Simulation summary

According to RPBE, Cr on Al's site in NiAl (Pm-3m) has a local magnetic moment of the Cr defect atom along the cell's of 2.83 μB.